First-principles data

Calculations on HT-PtTiGe in Pnma, orthorhombic (+4.5% shear strain between [001] and [100]) with TM yield a theoretical band gap of 0.00 eV.